compound	space group	functional	remark	ΔEf [eV/atom]
ZrZn3	P6_3/mmc	rMS-RPBEl	doubtful: it includes the strain energy of another functional's geometry	-0.31
CaHgBr2	R-3m	HSE06	-	-1.68
ordered GaP0.5Sb0.5	Cm	PBEsol+D3	doubtful: it includes the strain energy of another functional's geometry	-0.22
ordered BaSrTiSe2.5S1.5	P1	SCAN+rVV10	doubtful: it includes the strain energy of another functional's geometry	-1.98
ZnIr2S4	Fd-3m	PBEsol	-	-0.56
Ca4ZnAl	P4/mmm	HSE06	doubtful: it includes the strain energy of another functional's geometry	-0.14
BaCdPb	P6_3/mmc	HSE06	-	-0.55
BaAu	P6_3/mmc	PBEsol	-	-0.59
ordered Ge0.3Si0.7	R3m	MS-B86bl	-	0.02
AuCuAl2Se4	I-4	SCAN+rVV10	-	-0.62
β-CdP2	P43212	HSE06	-	-0.20
BeHgS2	Pmc2_1	r2SCAN	-	-0.68
ordered Sb2S0.5Se1.5Te	R3m	MACE-MPA-0+D3(BJ) (machine-learned potential)	-	-0.25
Al7P3Bi2Sb2	R3m	PBEsol	-	-0.15
ordered WNbGe1.5Si2.5	P4mm	r²SCAN+rVV10	-	-0.26
Ta2Mn3Si	R-3m	r2SCAN	-	-0.35